DFT results

We ran DFT (r2SCAN) on an O atom (bonded to 1 In and 3 Ga; 3.16 Å from the defect) at an O vacancy (charge 0; the missing O was bonded to 3 In and 1 Ga; nearest metals Ga at 1.6 Å, In at 2.1 Å, In at 2.3 Å, In at 2.6 Å and In at 3.2 Å) in a-InGaO (In:Ga = 1:1) (remark: not checked against measurements; a learned potential made the glass; with the core hole its sign may differ) and found that its O 1s binding energy shift in the initial-state approximation, relative to the O mean in the pristine film is 0.34 eV and its O 1s binding energy shift without final-state effects, relative to the same atom in the absence of the defect is -0.09 eV.
We ran HSE06 ΔSCF on r²SCAN geometries on the Ba<sub>Hf</sub>-Cu<sub>i</sub> complex in monoclinic hafnium dioxide in P2<sub>1</sub>/c, #14 (charge -3, atom: Ba with 7 O at 2.39 to 2.63 Å and 1 Cu at 2.97 Å, part of the defect) (remark: such values missed their lab check, which had only other elements) and found that its Ba 3d BE shift referenced to the barium-on-hafnium defect with charge -2 is -0.05 eV.
We ran DFT (LDA) on perovskite BaTiO3 with 4 Na for Ba and 4 Ta for Ti in 8 formula units (one quasi-random cell, stress-free, space group Cc, pseudocubic axes a ≤ b ≤ c) (remark: not checked against measurements; includes local shifts around the defects) and found that its mean polar displacement Δ_Ti along a is 0.039 Å, its site-averaged Ti polar displacement δ<sub>b</sub> is 0.075 Å and its mean polar off-centring of titanium along the c axis is 0.075 Å.
When helium trapped by the aluminum vacancy in purple gold in Fm-3m, #225 is calculated with PBEsol on rescaled r²SCAN geometries (remark: not checked against measurements; a site further from the vacancy may bind it more), the base-10 logarithm of the number of vacancies per host atom needed to bind half of the helium atoms at 100 °C is -1.4, the base-10 logarithm of the number of vacancies per host atom needed to bind half of the helium atoms at 400 °C is -1.3 and the base-10 logarithm of the number of vacancies per host atom needed to bind half of the helium atoms at 800 °C is -1.3.
We ran rev-vdW-DF2 on an ordered monolayer of the alkyne C14H26 (R-C≡CH → RCC* + ½ H2, R = dodecyl) on pristine (110) face of RuAl (3.19 molecules/nm², 2 per cell) (remark: r2SCAN+rVV10's magnetism here may be an artefact) and found that its count of tail torsion angles in the gauche state is 0 per cell, its average number of bonds to the surface is 5 per molecule, its mean bond length between adsorbate C and surface Al is 2.12 Å and its mean bond length between adsorbate C and surface Ru is 2.11 Å.
We ran DFT (r2SCAN) on the C<sub>B</sub>-C<sub>B</sub> complex in zinc-blende boron nitride (lowest-energy configuration for each charge state) (remark: the pair may not be bound; not checked against measurements) and found that its P<sub>min</sub> (q = +2, E<sub>F</sub> at VBM), lowest principal value of the elastic dipole tensor P<sub>ij</sub> (P > 0 for expansion) is -4.9 eV, its P<sub>2</sub> (principal elastic dipole components ordered P<sub>1</sub> ≤ P<sub>2</sub> ≤ P<sub>3</sub>, positive = expansive), q = +2, E<sub>F</sub> = E<sub>VBM</sub> is -4.3 eV and its highest elastic dipole principal value for the defect with charge +2, Fermi level at the top of the valence band (expansion positive) is -3.8 eV.
When Si on Y's site in cubic Y2O3 in Ia-3 (on the Y site with 6 O neighbours at a mean 2.28 Å, net spin 0 μB at charge -1 and 1 μB at charge -2, in a metastable form at charge -2) is calculated with hybrid DFT (HSE06) (remark: it has rearranged away from the named sites; the host itself traps this carrier about as well), the (-1/-2) charge transition level above the VBM is 5.61 eV and the (-1/-2) charge transition level below the CBM is 0.04 eV.
We ran transition-state theory on HSE06-D3(BJ)//r²SCAN+rVV10 on the reaction O-BH2* + H2O → O-BH(OH)* + H2 (co-reactant's ligand exchange; following O-H* + BH3 → O-BH2* + H2; the grafted B is bonded to one O of the surface) on α-cristobalite SiO<sub>2</sub>(101) with a single-silanol density of 4.9 nm⁻² (simulation cell of area 1.63 nm²) (remark: r2SCAN+rVV10 missed its lab check on barriers) and found that its common logarithm of the reaction rate in s⁻¹ per open site under 1 Torr of reactant gas at 100 °C is 1.9, its common logarithm of the reaction rate in s⁻¹ per open site under 1 Torr of reactant gas at 200 °C is 1.5, its common logarithm of the reaction rate in s⁻¹ per open site under 1 Torr of reactant gas at 300 °C is 1.3, its common logarithm of the reaction rate in s⁻¹ per open site under 1 Torr of reactant gas at 400 °C is 1.1, its base-10 logarithm of the forward reaction rate constant (s⁻¹) from the adsorbed complex at 100 °C is 2.8 and its base-10 logarithm of the forward reaction rate constant (s⁻¹) from the adsorbed complex at 200 °C is 4.8.